Task: estimate the r²SCAN result for the (102) surface of Cd4TeSe3 (space group I-42m).
Answer: surface energy 0.33 J/m2

Task: estimate the r²SCAN result for Sc2OsPb(001) (space group P4/mmm, tetragonal).
Answer: surface energy 0.91 J/m2

Task: estimate the r2SCAN+rVV10 result for the (100) surface of Sr3Zr2O7 (space group I4/mmm).
Answer: surface energy 1.22 J/m2

Q: What does r²SCAN give for the (101) surface of alpha-Ta5Si3 (space group I4/mcm)?
A: The surface energy is 2.34 J/m2.